formula & symmetry & case & method & remark & result & observed \\
\hline
Hf$_{2}$W$_{7}$ & P$\bar{3}$m1 & - & BLYP & - & calculated VBM–CBM gap 0.00 eV & - \\
TlAgMnSnCl6 & R3 & on the lattice of TlAgMnSnBr6 & HSE06 & - & reflectance R at λ = 589 nm 10.12 %; 589 nm refractive index 1.933; imaginary refractive index (589 nm) 0.000; 193 nm refractive index 2.168; imaginary refractive index (193 nm) 0.863 & - \\
CuNbO3 & P21/c & +1.6% biaxial strain in the (100) plane & r²SCAN & - & cell parameter a 5.526 Å; b-axis length 5.209 Å; c 7.812 Å; ρ$_{calc}$ 6.076 g/cm³; average nearest-neighbor distance 1.928 Å; out-of-plane strain normal to (100) -2.214 % & - \\
TiNi$_{2}$Zn & P4/mmm & - & PBEsol & - & density of states within about 0.2 eV of the Fermi energy 0.844 states/eV per atom; average electron speed at the Fermi level 2.892 10⁵ m/s & - \\
Mn3Co3Pt2Ni2 & P4mm & - & PET-OMat-S (machine-learned potential) & - & shear modulus (VRH average) 65.49 GPa; Young's modulus E in the Hill approximation 175.2 GPa; elastic stiffness constant C$_{11}$ 263.8 GPa; elastic stiffness constant C$_{12}$ 93.54 GPa; elastic stiffness constant C$_{13}$ 171.3 GPa; elastic stiffness constant C$_{33}$ 230.8 GPa & - \\
Pt$_{3}$In & I4/mmm & - & rev-vdW-DF2 & - & calculated VBM–CBM gap 0.00 eV & Pt3In (Cu3Au type, Pm-3m): band gap 0 eV (a metal, no gap) \\
WInO4 & Cmmm & -2% uniaxial strain along [010] & MACE-MPA-0 (machine-learned potential) & - & E(ε) − E(0) 3.781 meV atom⁻¹; uniaxial tensile stress (negative in compression) -4.878 GPa & - \\
TaSe$_{2}$ & R$\bar{3}$m & - & r²SCAN+D3(BJ) & - & bulk modulus K 43 GPa & TaSe2 (phase not stated): bulk modulus 44 GPa \\
MgZnPbMnO6 & R3 & - & HLE17 & doubtful & hole eff. mass (directional harmonic avg.) 3.062 mₑ & - \\
Sc$_{5}$GaTe$_{4}$ & I4/m & - & r²SCAN & - & cell parameter a 9.256 Å; c 5.810 Å; ρ$_{calc}$ 5.369 g/cm³; average nearest-neighbor distance 2.794 Å; minimum first-shell distance around Ga 2.671 Å; maximum first-shell Ga–neighbour separation r$_{max}$ 2.905 Å & - \\
AgCo$_{2}$GaTe$_{4}$ & I$\bar{4}$2m & - & r²SCAN & not the ground state; doubtful & atomic volume 26.1 Å^3/atom & - \\
Fe$_{3}$Zn & I4/mmm & - & r²SCAN & doubtful: it relaxed to a cell whose proportions differ from the given one's by over 8% & E$_{form}$ 0.04 eV atom⁻¹ & - \\
ScFeBC & P4/nmm & - & PBEsol & - & net magnetization 0.42 μ_B/atom & - \\
Ta$_{8}$Ru$_{3}$Mg & P4/mmm & - & r²SCAN & - & density of states within about 0.4 eV of the Fermi energy 0.783 states/eV per atom; shear modulus (VRH average) 56.80 GPa; Young's modulus E in the Hill approximation 155.2 GPa; elastic stiffness constant C$_{11}$ 262.2 GPa; elastic stiffness constant C$_{12}$ 231.2 GPa; elastic stiffness constant C$_{13}$ 150.8 GPa & - \\
Sc$_{2}$GeTe$_{4}$ & Fd$\bar{3}$m & - & SevenNet-0 (machine-learned potential) & - & E$_{form}$ -0.91 eV atom⁻¹ & - \\
Mg$_{2}$LaBiO$_{6}$ & R3 & R3 atomic arrangement with 62% mixed pairs & HSE12s & - & calculated VBM–CBM gap 1.78 eV & - \\